Calculated properties

With r2SCAN+rVV10, we obtain for Au2 Bi4 Pt1 in No. 65 a density of states at the Fermi level of 0.43 per eV per atom.
With r2SCAN+rVV10, we obtain for Pb1 Pu1 Rb2 S4 in No. 10 a total magnetic moment per atom of 0.00 μB/atom.
Calculations on Cr2FeB2 in P4/mbm with r²SCAN yield a total magnetic moment per atom of 0.00 μB/atom.
With r2SCAN+rVV10, we obtain for Cl1 Tc1 Th1 in No. 166 a nearest-neighbour spacing d(Tc–Tc) of 2.47 angstrom, a nearest-neighbour bond length d(Th–Tc) of 2.95 angstrom and a nearest-neighbour bond length d(Th–Cl) of 2.99 angstrom.
With r²SCAN, we obtain for Ca1 Cl2 Eu1 H2 O2 in No. 156 a local magnetic moment on Eu of 6.70 Bohr magnetons.
Calculations on Sr2 Zn7 in No. 166 with r²SCAN yield a density of states at the Fermi level of 0.40 per eV per atom.
Calculations on Ge3 Pd1 Te4 in No. 44 with r2SCAN+rVV10 yield a Pd 4d partial density of states at the Fermi level per eV per Pd atom of 0.43, a Ge 4s partial density of states at the Fermi level per eV per Ge atom of 0.053, a Ge 4p partial density of states at the Fermi level per eV per Ge atom of 0.14, a Te 5s partial density of states at the Fermi level per eV per Te atom of 0.020 and a Te 5p partial density of states at the Fermi level per eV per Te atom of 0.26.
Calculations on Ba2Au3InGe4 in P-4m2 with r²SCAN yield a bulk modulus K of 70 GPa.